gaseous SnCl3(dmae) (name: trichloro(2-dimethylaminoethoxo)tin) was studied in ωB97M-V//ωB97X-D3(BJ), where its Cl 3p share of the extra electron's orbital in the relaxed anion equals 38 %, its Sn 5s share of the extra electron's orbital in the relaxed anion equals 33 %, its Sn 5p share of the extra electron's orbital in the relaxed anion equals 15 %, its N 2p share of the extra electron's orbital in the relaxed anion equals 4 % and its root-mean-square radius of the extra electron's orbital in the relaxed anion equals 2.3 Å.
gaseous GeCl3(O2CH) (name: trichloro(formato)germane) was studied in ωB97M-V//ωB97X-D3(BJ), where its Cl 3p share of the extra electron's orbital in the relaxed anion equals 48 %, its Ge 4s share of the extra electron's orbital in the relaxed anion equals 30 %, its Ge 4p share of the extra electron's orbital in the relaxed anion equals 14 % and its root-mean-square radius of the extra electron's orbital in the relaxed anion equals 2.2 Å.
Within ωB97M-V//ωB97X-D3(BJ), gaseous GeCl3 (name: trichlorogermyl radical) is found to have a Cl 3p share of the extra electron's orbital in the relaxed anion of 50 %, a Ge 4s share of the extra electron's orbital in the relaxed anion of 27 %, a Ge 4p share of the extra electron's orbital in the relaxed anion of 21 % and a root-mean-square radius of the extra electron's orbital in the relaxed anion of 2.1 Å.
Within ωB97M-V//ωB97X-D3(BJ), gaseous GeCl3(OtBu) (name: (tert-butoxy)trichlorogermane) is found to have a Cl 3p share of the extra electron's orbital in the relaxed anion of 46 %, a Ge 4s share of the extra electron's orbital in the relaxed anion of 30 %, a Ge 4p share of the extra electron's orbital in the relaxed anion of 13 %, a O 2p share of the extra electron's orbital in the relaxed anion of 5 % and a root-mean-square radius of the extra electron's orbital in the relaxed anion of 2.2 Å.